Simulation summary

Au [Fm-3m], Sb on Au's site by r2SCAN (remark: not checked against measurements) => solution energy (against bulk Sb) 0.60 eV